orthorhombic GaNb (space group Cmcm), -1.5% (010) biaxial strain, out-of-plane dimension fixed; rSCAN; Fermi velocity averaged over the Fermi surface: 4.749 10⁵ m/s
tetragonal Au2HfSr (space group P4/mmm), in the unit cell of SrHfPd2; OFR2 (remark: doubtful); Fermi velocity averaged over the Fermi surface: 4.034 10⁵ m/s
orthorhombic Co2MoTa (space group Pmmm); MS2 (remark: doubtful); Fermi velocity averaged over the Fermi surface: 3.874 10⁵ m/s
tetragonal ZnAgCu2 (space group P4/mmm); HSE06 (remark: doubtful); Fermi velocity averaged over the Fermi surface: 12.23 10⁵ m/s
hexagonal NiIrLa (space group P-6m2); BLYP; Fermi velocity averaged over the Fermi surface: 1.628 10⁵ m/s
rhombohedral LaBr2 (lanthanum dibromide) (space group R3m), (0001)-plane biaxial strain: +2.4%; vdW-DF3-opt1; Fermi velocity averaged over the Fermi surface: 1.029 10⁵ m/s; E(ε) − E(0): 6.193 meV/atom; mean in-plane normal stress in the tension-positive convention: 1.242 GPa
BaSrF2 (space group R-3m), +1.5% biaxial strain in the (0001) plane; r2SCAN+SOC (remark: doubtful); Fermi velocity averaged over the Fermi surface: 2.736 10⁵ m/s
tetragonal PdRuLa2 (space group P4/mmm); r²SCAN (remark: doubtful); Fermi velocity averaged over the Fermi surface: 4.373 10⁵ m/s
tetragonal OsSi2 (osmium disilicide) (space group P4/mmm); HSE06 (remark: doubtful); Fermi velocity averaged over the Fermi surface: 4.887 10⁵ m/s
hexagonal close-packed nickel; BEEF-vdW (remark: doubtful); Fermi velocity averaged over the Fermi surface: 1.877 10⁵ m/s
orthorhombic TiAl3 (titanium trialuminide) (space group Pmmm); r²SCAN (remark: doubtful); Fermi velocity averaged over the Fermi surface: 4.178 10⁵ m/s
tetragonal InAgCa2 (space group P4/mmm); r²SCAN (remark: doubtful); Fermi velocity averaged over the Fermi surface: 5.052 10⁵ m/s
L12 Pt3Cr (space group Pm-3m), (001)-plane biaxial strain: -0.75%; r²SCAN (remark: doubtful); Fermi velocity averaged over the Fermi surface: 3.114 10⁵ m/s
cubic CuAuBa2 (space group Fm-3m); AM05 (remark: doubtful); Fermi velocity averaged over the Fermi surface: 4.635 10⁵ m/s
hexagonal ZnAgZr (space group P-6m2); HSE06; Fermi velocity averaged over the Fermi surface: 4.777 10⁵ m/s
cubic RhMoTaTi (space group F-43m); r²SCAN; Fermi velocity averaged over the Fermi surface: 3.992 10⁵ m/s; Drude ħω_p (rms average over x, y and z): 3.860 eV; directionally averaged resistivity–mean free path product: 18.81 10⁻¹⁶ Ω m²